a-HfO₂ with a surface OH coverage of 6.7 per nm², reaction Hf(NMe2)4 → HfC8H24N4(H)* (in which the surface's O-H bond parts, with what it took from the surface in brackets; Hf(NMe2)4 = tetrakis(dimethylamido)hafnium) at a full inhibitor layer of ethanol (bound by EtOH + OH* → C2H5O* + H2O; 5.9 per nm²), 1.19 nm² cell, gas at 10 Pa
functional: transition-state theory on HSE06-D3(BJ)//r2SCAN+rVV10
remark: not checked against measurements; a product has no bond to the surface, and might desorb; one patch of a glass that a learned potential made; the product can fall back, so it assumes a further step that takes 1 s; with estimated vibrations
log10 of the net turnover frequency in s⁻¹ at 150 °C, neglecting competing reactions: -34.7
log10 of the net turnover frequency in s⁻¹ at 250 °C, neglecting competing reactions: -32.0
log10 of the net turnover frequency in s⁻¹ at 350 °C, neglecting competing reactions: -30.2

Sc substituting for one Si atom at a depth of 1.5 Å in Si-terminated CoSi₂(111)
functional: RPBE on rescaled rev-vdW-DF2 geometries
remark: the same calculation in rev-vdW-DF2 missed its lab check on pure metals; the thin clean slab is slightly more stable with its upper planes slid
substitutional formation energy E_form (Sc supplied by solid scandium, Si removed to solid silicon): 0.43 eV
ΔE_seg (this site minus the equivalent site at 6.1 Å depth): 0.01 eV

initially clean amorphous InGaZnO₄ after adsorption of 12.0 HF/nm², removal of one surface atom as GaF3(g), 1.16 nm² cell
functional: rev-vdW-DF2//r2SCAN+rVV10
remark: not checked against measurements; a rebuilt layer, which a real surface needn't reach; an upper bound; one patch of a glass that a learned potential made
ΔE_removal at the most favorable site found, with any ligands drawn from the surface: 3.34 eV

a-SiO₂ with a surface OH coverage of 4.1 per nm², reaction O-H* + HfI4 → O-HfI3* + HI at a full inhibitor layer of bis(dimethylamino)dimethylsilane (bound by SiMe2(NMe2)2 + H* → SiC4H12N* + C2H7N; 2.1 per nm²), less one molecule per cell,, 1.45 nm² cell
functional: optB88-vdW//r2SCAN+rVV10
remark: not checked against measurements; one patch of a glass that a learned potential made; the reference layer relaxed to a lower form; the slab has a lower form
energy of the adsorbed products relative to the separated reactants: -0.57 eV